Computed values

[LDA] CoWF6 (space group #148): average DOS within approximately ±0.2 eV of the Fermi level = 0.760 states/eV per atom, spin polarisation in the vicinity of the Fermi level = -100 %, largest on-site spin moment = 2.315 μ_B
[HSE06] CdHgZn2Se4 (space group #8): min. optical phonon freq. at Γ (imag. as negative) = 28.79 cm-1